DFT results

Q: What does WC give for InGa5AsP2Sb3 (space group Cm, monoclinic)?
A: The InGa5As3Sb3–InGa5P3Sb3 mixing energy (Cm endmembers as reference) is -0.233 meV per atom.